With HSE06 with spin–orbit coupling, we obtain for free holes in YSeO3F in P21/c a Seebeck coefficient S at T = 600 K and doping concentration 1e+18 cm⁻³ of 776 μV/K, a Seebeck coefficient S at T = 600 K and doping concentration 1e+19 cm⁻³ of 578 μV/K, a Seebeck coefficient S at T = 600 K and doping concentration 1e+20 cm⁻³ of 380 μV/K and a Seebeck coefficient S at T = 600 K and doping concentration 1e+21 cm⁻³ of 183 μV/K.

With r2SCAN with spin–orbit coupling, we obtain for holes in LaScGe2O7 in C2 a Seebeck coefficient S at T = 600 K and doping concentration 1e+18 cm⁻³ of 774 μV/K, a Seebeck coefficient S at T = 600 K and doping concentration 1e+19 cm⁻³ of 575 μV/K, a Seebeck coefficient S at T = 600 K and doping concentration 1e+20 cm⁻³ of 378 μV/K and a Seebeck coefficient S at T = 600 K and doping concentration 1e+21 cm⁻³ of 185 μV/K.

Calculations on free holes in V4Ag2CaO12 in P4/nbm with r2SCAN with spin–orbit coupling (remark: The holes are so heavy that they may hop rather than move in bands, which the calculation assumes) yield a Seebeck coefficient S at T = 600 K and doping concentration 1e+18 cm⁻³ of 770 μV/K, a Seebeck coefficient S at T = 600 K and doping concentration 1e+19 cm⁻³ of 571 μV/K, a Seebeck coefficient S at T = 600 K and doping concentration 1e+20 cm⁻³ of 374 μV/K and a Seebeck coefficient S at T = 600 K and doping concentration 1e+21 cm⁻³ of 182 μV/K.

Calculations on electrons in the conduction band of TaAlPtO6 in P42nm with HSE06 with spin–orbit coupling yield a Seebeck coefficient S at T = 600 K and doping concentration 1e+18 cm⁻³ of -546 μV/K, a Seebeck coefficient S at T = 600 K and doping concentration 1e+19 cm⁻³ of -351 μV/K, a Seebeck coefficient S at T = 600 K and doping concentration 1e+20 cm⁻³ of -186 μV/K and a Seebeck coefficient S at T = 600 K and doping concentration 1e+21 cm⁻³ of -123 μV/K.

With r2SCAN with spin–orbit coupling, we obtain for electrons in the conduction band of α-barium hexafluorozirconate (remark: The electrons are so heavy that they may hop rather than move in bands, which the calculation assumes) a Seebeck coefficient S at T = 600 K and doping concentration 1e+18 cm⁻³ of -787 μV/K, a Seebeck coefficient S at T = 600 K and doping concentration 1e+19 cm⁻³ of -589 μV/K, a Seebeck coefficient S at T = 600 K and doping concentration 1e+20 cm⁻³ of -390 μV/K and a Seebeck coefficient S at T = 600 K and doping concentration 1e+21 cm⁻³ of -195 μV/K.

With HSE06 with spin–orbit coupling, we obtain for holes in Na3BeAlSi2O8 in P21212 a Seebeck coefficient S at T = 600 K and doping concentration 1e+18 cm⁻³ of 820 μV/K, a Seebeck coefficient S at T = 600 K and doping concentration 1e+19 cm⁻³ of 622 μV/K, a Seebeck coefficient S at T = 600 K and doping concentration 1e+20 cm⁻³ of 423 μV/K and a Seebeck coefficient S at T = 600 K and doping concentration 1e+21 cm⁻³ of 220 μV/K.

Calculations on electrons in the conduction band of BaTe2O6 in Cmcm with HSE06 with spin–orbit coupling yield a Seebeck coefficient S at T = 600 K and doping concentration 1e+18 cm⁻³ of -603 μV/K, a Seebeck coefficient S at T = 600 K and doping concentration 1e+19 cm⁻³ of -405 μV/K, a Seebeck coefficient S at T = 600 K and doping concentration 1e+20 cm⁻³ of -215 μV/K and a Seebeck coefficient S at T = 600 K and doping concentration 1e+21 cm⁻³ of -70 μV/K.

With r2SCAN with spin–orbit coupling, we obtain for free holes in AgAsO3 in C2/m (remark: The undoped crystal's own electrons and holes change the coefficient by 10 μV/K or more up to 10¹⁹ per cm³ at 900 K, and the second set's often at heavier doping and lower temperature too. Those values, of which some even have their sign reversed, hang on the gap, and on giving electrons and holes the same relaxation time. r2SCAN usually makes a gap too narrow. HSE06 gives these bands a gap of 1.97 eV) a Seebeck coefficient S at T = 600 K and doping concentration 1e+18 cm⁻³ of 703 μV/K, a Seebeck coefficient S at T = 600 K and doping concentration 1e+19 cm⁻³ of 509 μV/K, a Seebeck coefficient S at T = 600 K and doping concentration 1e+20 cm⁻³ of 312 μV/K and a Seebeck coefficient S at T = 600 K and doping concentration 1e+21 cm⁻³ of 128 μV/K.

With r2SCAN with spin–orbit coupling, we obtain for free holes in Bi3Sr2 in Pnna (remark: The undoped crystal's own electrons and holes change the coefficient by 10 μV/K or more up to 10²¹ per cm³ at 300 K, up to 10²¹ at 600 K and up to 10²¹ at 900 K, and the second set's often at heavier doping and lower temperature too. Those values, of which some even have their sign reversed, hang on the overlap, and on giving electrons and holes the same relaxation time. r2SCAN can close a real gap. HSE06 gives these bands no gap) a Seebeck coefficient S at T = 600 K and doping concentration 1e+18 cm⁻³ of -14 μV/K, a Seebeck coefficient S at T = 600 K and doping concentration 1e+19 cm⁻³ of -14 μV/K, a Seebeck coefficient S at T = 600 K and doping concentration 1e+20 cm⁻³ of -14 μV/K and a Seebeck coefficient S at T = 600 K and doping concentration 1e+21 cm⁻³ of -13 μV/K.

With HSE06 hybrid DFT, we obtain for electrons in the conduction band of terbium oxysulfide (Tb2O2S) in P-3m1 a Seebeck coefficient S at T = 600 K and doping concentration 1e+18 cm⁻³ of -586 μV/K, a Seebeck coefficient S at T = 600 K and doping concentration 1e+19 cm⁻³ of -389 μV/K, a Seebeck coefficient S at T = 600 K and doping concentration 1e+20 cm⁻³ of -202 μV/K and a Seebeck coefficient S at T = 600 K and doping concentration 1e+21 cm⁻³ of -76 μV/K.

With HSE06 with spin–orbit coupling, we obtain for holes in BiCuOS in P4/nmm a Seebeck coefficient S at T = 600 K and doping concentration 1e+18 cm⁻³ of 736 μV/K, a Seebeck coefficient S at T = 600 K and doping concentration 1e+19 cm⁻³ of 538 μV/K, a Seebeck coefficient S at T = 600 K and doping concentration 1e+20 cm⁻³ of 341 μV/K and a Seebeck coefficient S at T = 600 K and doping concentration 1e+21 cm⁻³ of 158 μV/K.

With HSE06 with spin–orbit coupling, we obtain for free holes in zinc azide (Zn(N3)2) in C2 a Seebeck coefficient S at T = 600 K and doping concentration 1e+18 cm⁻³ of 712 μV/K, a Seebeck coefficient S at T = 600 K and doping concentration 1e+19 cm⁻³ of 514 μV/K, a Seebeck coefficient S at T = 600 K and doping concentration 1e+20 cm⁻³ of 320 μV/K and a Seebeck coefficient S at T = 600 K and doping concentration 1e+21 cm⁻³ of 153 μV/K.